First-principles data

Formula & Space group & Case & Method & Remark & Result \\
\hline
in-plane In diffusion at the Cu(111)/TiN(111) coincidence interface (N-terminated TiN) & - & 4:3 lattice match, 30° rotation, strains of -2.4% and -2.4% in TiN & DFT (r2SCAN) & this method missed its lab check; an idealized interface & E$_{a}$ along [$\bar{1}$01], with any defect formation energy included 0.87 eV; E$_{a}$ along [1$\bar{2}$1], with any defect formation energy included 0.87 eV; minimum activation energy over directions, referenced to bulk diffusion -0.83 eV; Q$_{gb}$,min − Q$_{bulk}$ + E$_{seg}$ -0.86 eV \\
amorphous In-Ga-Zn-O (In:Ga:Zn = 1:2:1) & - & O atom (bonded to 1 In and 2 Ga; 3.03 Å from the defect) at interstitial H (charge -1; as a hydroxyl; nearest metals Zn at 2.5 Å, Zn at 2.5 Å, Ga at 2.6 Å, Ga at 2.6 Å and Ga at 2.9 Å) & HSE06 on r²SCAN geometries & such values missed their lab check; a learned potential made the glass; metals trap two of the electrons, and in HSE06 such forms are almost never as stable as charge +1; includes a lasting rearrangement of the glass & ¹⁷O quadrupole coupling C_Q (eQV_zz/h) -4.78 MHz \\
bare, unpassivated amorphous Al$_{2}$O$_{3}$ & - & C atom (bonded to 3 H and C; one of 2 alike) of intact adsorbed acetylacetone (enol), adsorbed at an areal density of 0.90/nm² & HSE06 ΔSCF on r²SCAN+rVV10 geometries & one small patch, and a learned potential made the glass; at best metastable, as a reacted form is lower & C 1s binding energy (referenced to the vacuum level of the adsorbate-free surface, calibrated to one measured line) 290.89 eV \\
HfB2 & P6/mmm & N migration by the interstitial mechanism, at the highest saddle for diffusion in three dimensions, N next to 2 B and 3 Hf & DFT (r2SCAN) & - & minimum N-B distance 1.55 Å; minimum N-Hf distance 1.98 Å; separation of the nitrogen atom from the closest ideal N-neighboring boron lattice site 1.62 Å; site-to-site distance d for the N jump 0.93 Å \\
reaction Mo((CH$_{3}$)$_{3}$CN)2(N(CH$_{3}$)$_{2}$)2* → Mo((CH$_{3}$)$_{3}$CN)2(CH$_{3}$NCH$_{2}$)(N(CH$_{3}$)$_{2}$)* + H* on Mo(110) precovered with 14.3 Al per nm² & - & A = 1.75 nm² & harmonic transition-state theory on optB88-vdW//rev-vdW-DF2 & the same calculation in rev-vdW-DF2 missed its lab check on clean surfaces' barriers; may be too fast, as any rise to the separated fragments isn't counted & base-10 logarithm of the forward reaction rate constant in s⁻¹ at 200 °C 2.1; base-10 logarithm of the forward reaction rate constant in s⁻¹ at 300 °C 4.1; base-10 logarithm of the forward reaction rate constant in s⁻¹ at 400 °C 5.5; reactive sticking coefficient at 300 °C (log10) -1.1 \\
the aqueous oxidation of the Ge-Si bond of GeH(SiH3)(OH)-SiH3 (a cluster model of SiGe) by H2SO5 & - & 3 further explicit waters, etchant at 1 mol/L, its parts already together, one-step oxidation & ωB97M-V/SMD//B3LYP-D4 & this method missed its lab check; ωB97M-V's barriers for Ge and SiGe are far above those from measured etch rates & ΔG‡ component at 25 °C from the electronic energy in vacuum 43.5 kJ/mol; continuum solvation term of the activation Gibbs energy ΔG‡ at 25 °C -13.5 kJ/mol; zero-point energy contribution to the Gibbs free energy of activation at 25 °C -2.0 kJ/mol; thermal enthalpy term in the activation free energy at 25 °C 0.0 kJ/mol; −TΔS contribution to ΔG‡ at 25 °C 52.7 kJ/mol \\
AlAs (aluminum arsenide) & - & nearest-neighbor $\mathrm{Si_{Al}}$–$\mathrm{Be_{Al}}$ pair, charge 0, Cs symmetry, local vibrational mode: the highest of 3 & RPBE at r²SCAN's lattice & - & harmonic frequency calculated in the 64-atom host supercell with one k-point 492 cm-1 \\
Si & - & nearest-neighbor $\mathrm{Se_{Si}}$–$\mathrm{B_{Si}}$ pair, spin state with total moment 0 μB for defect charge +1 and 1 μB for defect charge 0 & r²SCAN + one-dimensional multiphonon theory with HSE06 coupling & from an extrapolated curve; other routes probably dominate; such values missed their lab check badly, and real capture can be far faster & σ$_{n}$(T = 300 K) for direct multiphonon capture of an electron at a defect of charge +1 3e-16 cm² \\